Computed values

We ran optB86b-vdW on ordered ScAs₀.₅Sb₀.₅ (P4/mmm) (remark: doubtful: it includes the strain energy of another functional's geometry) and found that its formation energy is -1.14 eV per atom.